[r²SCAN] YGe₂ (I4₁/amd, no. 141), +2% biaxial strain in the (001) plane: strain perpendicular to the (001) plane = -1.381 %
[r²SCAN] KAu₂P (I4̄2d, no. 122), -1.5% biaxial strain in the (001) plane: strain perpendicular to the (001) plane = 1.089 %
[HSE06] Pb₃MgS₄ (P4/mmm, no. 123), +1% biaxial strain in the (001) plane: strain perpendicular to the (001) plane = -0.331 %
[r²SCAN] LaBi₂O₄Cl (P4/mmm, no. 123), +0.5% biaxial strain in the (001) plane: strain perpendicular to the (001) plane = -0.344 %